Calculated properties

According to rVV10, monoclinic C₂H₈CdI₂N₄O₂ (P2₁/c) has a formation energy per atom of -0.6 eV/atom. At the DFT (PBEsol) level, monoclinic ordered Sc₀.₅Al₀.₅N (Cm) shows a formation energy per atom of -1.6 eV/atom. At the DFT (r2SCAN) level, cubic Sc₄As₃N (Pm3̄m) shows a formation energy per atom of -1.4 eV/atom. According to r²SCAN+rVV10, C22H12Te4 (P-1) has a formation energy per atom of 0.1 eV/atom. At the DFT (PBEsol) level, monoclinic La₃GeS₂ (C2/c) shows a formation energy per atom of -1.8 eV/atom. According to PET-MAD-S 1.6 (machine-learned potential), orthorhombic SnAuZr (Pnma) (remark: doubtful: it relaxed to a cell whose proportions differ from the given one's by over 8%) has a formation energy per atom of -0.5 eV/atom. At the TM level, monoclinic CoHf₂Si₂ (C2/m) (remark: doubtful: it includes the strain energy of another functional's geometry) shows a formation energy per atom of -1.0 eV/atom. At the revTPSS level, tetragonal ordered Cs₀.₅Rb₀.₅PbBr₃ (P4/mmm) (remark: doubtful: it includes the strain energy of another functional's geometry) shows a formation energy per atom of -1.4 eV/atom. According to MACE-MPA-0 (machine-learned potential), trigonal Al₆Cu₂CoIr (P3̄m1) (ordered, space group P3̄m1, 33% unlike pairs) has a formation energy per atom of -0.5 eV/atom. At the PET-OMAD-S (machine-learned potential) level, monoclinic AlBi₂S₄Cl (C2/m) shows a formation energy per atom of -0.7 eV/atom. According to SCAN, tetragonal Al₅Ni₃RhRu (P4mm) (remark: doubtful: it includes the strain energy of another functional's geometry) has a formation energy per atom of -0.9 eV/atom. At the DFT (r2SCAN) level, ZrCr3Al2C2 (P3m1) shows a formation energy per atom of -0.2 eV/atom.